{"compound": "Hf3Ti3Mo2WCu3", "space_group": "Imm2", "method": "r²SCAN", "ΔE_f [eV/atom]": -0.05}
{"compound": "tetragonal NbVW", "space_group": "I4mm", "method": "GGA-PBEsol", "remark": "without LO-TO splitting", "highest-frequency Γ mode without LO–TO splitting [1/cm]": 262}